Calculated properties

Task: estimate the DFT-r2SCAN result for URuSb2 in P4/nmm.
Answer: interband ε2 (0.5 eV) 64, interband ε2 (0.75 eV) 60, interband ε2 (1 eV) 52, interband ε2 (1.25 eV) 34, interband ε2 (1.5 eV) 28 and interband ε2 (2 eV) 24

Task: estimate the DFT-r2SCAN result for B2 GdAl.
Answer: interband ε2 (0.5 eV) 24, interband ε2 (0.75 eV) 15, interband ε2 (1 eV) 18, interband ε2 (1.25 eV) 35, interband ε2 (1.5 eV) 33 and interband ε2 (2 eV) 30

Task: estimate the DFT-r2SCAN result for Sc2Rh5Sb in Pbam.
Answer: interband ε2 (3 eV) 18 and interband ε2 (5 eV) 10

Task: estimate the DFT-r2SCAN result for BaMn2Ge2 in I4/mmm.
Answer: interband ε2 (3 eV) 18 and interband ε2 (5 eV) 7.1

Task: estimate the DFT-r2SCAN result for La3Rh4In7 in C2/m.
Answer: interband ε2 (0.5 eV) 75, interband ε2 (0.75 eV) 52, interband ε2 (1 eV) 38, interband ε2 (1.25 eV) 33, interband ε2 (1.5 eV) 26 and interband ε2 (2 eV) 19

Q: What does DFT-r2SCAN give for Sr3Ir2Zn3 in Cmcm?
A: The interband ε2 (0.5 eV) is 39, the interband ε2 (0.75 eV) is 33, the interband ε2 (1 eV) is 26, the interband ε2 (1.25 eV) is 25, the interband ε2 (1.5 eV) is 23 and the interband ε2 (2 eV) is 16.

Task: estimate the DFT-r2SCAN result for PtCuZn4 in C2/m.
Answer: interband ε2 (0.5 eV) 84, interband ε2 (0.75 eV) 56, interband ε2 (1 eV) 26, interband ε2 (1.25 eV) 16, interband ε2 (1.5 eV) 11 and interband ε2 (2 eV) 11

Q: What does DFT-r2SCAN give for Ba3Pd7Sn2 in R-3m?
A: The interband ε2 (0.5 eV) is 56, the interband ε2 (0.75 eV) is 37, the interband ε2 (1 eV) is 24, the interband ε2 (1.25 eV) is 18, the interband ε2 (1.5 eV) is 21 and the interband ε2 (2 eV) is 16.